Computed values

Within DFT (r2SCAN), N on O's site next to a vacancy of O in InGaZnO4 (P2/m) (with its cations ordered, on the O site with 2 Ga + 2 Zn neighbours at a mean 2.03 Å and the O site with 3 In + 1 Zn neighbours at a mean 2.12 Å, net spin 1 μB at charge +2 and 0 μB at charge +1, in a metastable form at charge +1) (remark: the pair isn't bound at some charges; such values missed their lab check) is found to have a relaxation energy (charge +2, from the geometry of charge +1) of 0.85 eV, a Huang Rhys factor (charge +2, from the geometry of charge +1) of 33, an effective phonon energy (charge +2, along the +2/+1 configuration coordinate) of 20 meV, a relaxation energy (charge +1, from the geometry of charge +2) of 0.94 eV, a Huang Rhys factor (charge +1, from the geometry of charge +2) of 34 and an effective phonon energy (charge +1, along the +2/+1 configuration coordinate) of 22 meV. Within DD-r2SCAN, titanium at a substitutional site (TiSi) in Si (total magnetization (μB): 0 for q = 0, 1 for q = -1) (remark: such values missed their lab check) is found to have a relaxation energy (charge 0, from the geometry of charge -1) of 0.03 eV, a Huang Rhys factor (charge 0, from the geometry of charge -1) of 1.1, an effective phonon energy (charge 0, along the 0/-1 configuration coordinate) of 26 meV, a relaxation energy (charge -1, from the geometry of charge 0) of 0.03 eV, a Huang Rhys factor (charge -1, from the geometry of charge 0) of 1.1 and an effective phonon energy (charge -1, along the 0/-1 configuration coordinate) of 26 meV. A substitutional silver impurity at the gallium site (AgGa) in monoclinic Ga2O3 (Ga site in a shell of 6 O, mean radius 2.00 Å, charge states 0 and -1 with net moments of 2 μB and 1 μB respectively) was studied in HISS (remark: such values missed their lab check), where its relaxation energy (charge 0, from the geometry of charge -1) equals 1.08 eV, its Huang Rhys factor (charge 0, from the geometry of charge -1) equals 22, its effective phonon energy (charge 0, along the 0/-1 configuration coordinate) equals 43 meV, its relaxation energy (charge -1, from the geometry of charge 0) equals 1.14 eV, its Huang Rhys factor (charge -1, from the geometry of charge 0) equals 26 and its effective phonon energy (charge -1, along the 0/-1 configuration coordinate) equals 38 meV. Within HISS, interstitial Ir in alpha-quartz SiO2 (P3221) (net spin 1 μB at charge +2 and 2 μB at charge +1, in a metastable form at charge +1) (remark: a lower electronic state was found; such values missed their lab check) is found to have a relaxation energy (charge +2, from the geometry of charge +1) of 1.62 eV, a Huang Rhys factor (charge +2, from the geometry of charge +1) of 56, an effective phonon energy (charge +2, along the +2/+1 configuration coordinate) of 24 meV, a relaxation energy (charge +1, from the geometry of charge +2) of 2.07 eV, a Huang Rhys factor (charge +1, from the geometry of charge +2) of 100 and an effective phonon energy (charge +1, along the +2/+1 configuration coordinate) of 17 meV. A substitutional palladium impurity at the silicon site (PdSi) in beta-Si3N4 (total magnetization (μB): 3 for q = -1, 2 for q = -2) was studied in DFT (r2SCAN) (remark: the spin is unsure; such values missed their lab check), where its relaxation energy (charge -1, from the geometry of charge -2) equals 0.68 eV, its Huang Rhys factor (charge -1, from the geometry of charge -2) equals 19, its effective phonon energy (charge -1, along the -1/-2 configuration coordinate) equals 27 meV, its relaxation energy (charge -2, from the geometry of charge -1) equals 0.66 eV, its Huang Rhys factor (charge -2, from the geometry of charge -1) equals 19 and its effective phonon energy (charge -2, along the -1/-2 configuration coordinate) equals 27 meV. A substitutional ruthenium impurity at the hafnium site (RuHf) in monoclinic HfO2 (P2_1/c) (total magnetization (μB): 0 for q = -2, 1 for q = -3) was studied in HISS (remark: a lower electronic state was found; one charge is never the lowest (negative U); such values missed their lab check), where its relaxation energy (charge -2, from the geometry of charge -3) equals 2.76 eV. A vacant carbon site next to a vacant carbon site (VC–VC) in 4H-SiC (kk configuration on C sites, total magnetic moment 1 μ_B for q = -1 and 0 μ_B for q = -2) was studied in DD-r2SCAN (remark: such values missed their lab check), where its relaxation energy (charge -1, from the geometry of charge -2) equals 0.48 eV, its Huang Rhys factor (charge -1, from the geometry of charge -2) equals 15, its effective phonon energy (charge -1, along the -1/-2 configuration coordinate) equals 27 meV, its relaxation energy (charge -2, from the geometry of charge -1) equals 0.42 eV, its Huang Rhys factor (charge -2, from the geometry of charge -1) equals 10 and its effective phonon energy (charge -2, along the -1/-2 configuration coordinate) equals 34 meV. Hydrogen at an interstitial site (H_i) in A-La2O3 (total magnetization (μB): 1 for q = 0, 0 for q = -1, metastable minimum for q = 0) was studied in DFT (r2SCAN) (remark: one charge is never the lowest (negative U); from an extrapolated curve; such values missed their lab check), where its relaxation energy (charge 0, from the geometry of charge -1) equals 1.01 eV and its Huang Rhys factor (charge 0, from the geometry of charge -1) equals 33. Silver at a substitutional site (AgGe) in Ge (total magnetization (μB): 0 for q = +1, 1 for q = 0) was studied in hybrid DFT (HSE06) (remark: the spin is unsure; such values missed their lab check), where its relaxation energy (charge +1, from the geometry of charge 0) equals 0.04 eV, its Huang Rhys factor (charge +1, from the geometry of charge 0) equals 3.9, its effective phonon energy (charge +1, along the +1/0 configuration coordinate) equals 9 meV, its relaxation energy (charge 0, from the geometry of charge +1) equals 0.04 eV, its Huang Rhys factor (charge 0, from the geometry of charge +1) equals 4.6 and its effective phonon energy (charge 0, along the +1/0 configuration coordinate) equals 9 meV. A substitutional phosphorus impurity at the gallium site (PGa) in GaSb was studied in DD-RSH-CAM (remark: an unsure finite-size correction; unreliable, as a larger cell changes the relaxation energy greatly), where its relaxation energy (electron capture at charge +1) equals 0.12 eV and its mean phonon energy (electron capture at charge +1) equals 18 meV. Within HISS, P on O's site in α-Al2O3 (R-3c) (net spin 0 μB at charge +3 and 1 μB at charge +2, in a metastable form at charge +3) (remark: it has rearranged away from the named sites; one charge is never the lowest (negative U); such values missed their lab check) is found to have a relaxation energy (charge +3, from the geometry of charge +2) of 2.77 eV, a Huang Rhys factor (charge +3, from the geometry of charge +2) of 42, an effective phonon energy (charge +3, along the +3/+2 configuration coordinate) of 62 meV, a relaxation energy (charge +2, from the geometry of charge +3) of 2.78 eV, a Huang Rhys factor (charge +2, from the geometry of charge +3) of 63 and an effective phonon energy (charge +2, along the +3/+2 configuration coordinate) of 40 meV. A substitutional platinum impurity at the gallium site (PtGa) in CuAu-type In0.5Ga0.5As (total magnetization (μB): 0 for q = +1, 1 for q = 0) was studied in DD-r2SCAN (remark: the spin is unsure; such values missed their lab check), where its relaxation energy (charge +1, from the geometry of charge 0) equals 0.07 eV, its Huang Rhys factor (charge +1, from the geometry of charge 0) equals 4.5, its effective phonon energy (charge +1, along the +1/0 configuration coordinate) equals 12 meV, its relaxation energy (charge 0, from the geometry of charge +1) equals 0.07 eV, its Huang Rhys factor (charge 0, from the geometry of charge +1) equals 4.9 and its effective phonon energy (charge 0, along the +1/0 configuration coordinate) equals 13 meV. A substitutional manganese impurity at the gallium site next to a vacant gallium site (MnGa–VGa) in GaN (total magnetization (μB): 2 for q = -1, 3 for q = -2) was studied in DD-r2SCAN (remark: the spin is unsure; may be a broken-symmetry spin state; such values missed their lab check), where its relaxation energy (charge -1, from the geometry of charge -2) equals 0.60 eV, its Huang Rhys factor (charge -1, from the geometry of charge -2) equals 14, its effective phonon energy (charge -1, along the -1/-2 configuration coordinate) equals 37 meV, its relaxation energy (charge -2, from the geometry of charge -1) equals 0.66 eV, its Huang Rhys factor (charge -2, from the geometry of charge -1) equals 15 and its effective phonon energy (charge -2, along the -1/-2 configuration coordinate) equals 40 meV. Within HISS, interstitial C in wurtzite AlN (P63mc) (net spin 1 μB at charge +1 and 2 μB at charge 0) (remark: the spin is unsure; such values missed their lab check) is found to have a relaxation energy (charge +1, from the geometry of charge 0) of 1.18 eV, a Huang Rhys factor (charge +1, from the geometry of charge 0) of 18, an effective phonon energy (charge +1, along the +1/0 configuration coordinate) of 61 meV, a relaxation energy (charge 0, from the geometry of charge +1) of 1.09 eV, a Huang Rhys factor (charge 0, from the geometry of charge +1) of 15 and an effective phonon energy (charge 0, along the +1/0 configuration coordinate) of 66 meV. Te on O's site in monoclinic ZrO2 (P21/c) (on the O site with 4 Zr neighbours at a mean 2.21 Å, net spin 0 μB at charge +6 and 1 μB at charge +5) was studied in HISS (remark: it has rearranged away from the named sites; one charge is never the lowest (negative U); an unsure charge correction; such values missed their lab check), where its relaxation energy (charge +6, from the geometry of charge +5) equals 2.01 eV and its relaxation energy (charge +5, from the geometry of charge +6) equals 2.34 eV. Within HISS, a vacant oxygen site next to a vacant oxygen site (VO–VO) in ZnO (total magnetization (μB): 0 for q = +2, 1 for q = +1) (remark: one charge is never the lowest (negative U); from an extrapolated curve; such values missed their lab check) is found to have a relaxation energy (charge +1, from the geometry of charge +2) of 0.96 eV and a Huang Rhys factor (charge +1, from the geometry of charge +2) of 50. Within DFT (r2SCAN), a vacant arsenic site (VAs) in GaAs (total magnetization (μB): 1 for q = 0, 0 for q = -1) (remark: one charge is never the lowest (negative U); from an extrapolated curve; such values missed their lab check) is found to have a relaxation energy (charge 0, from the geometry of charge -1) of 0.37 eV.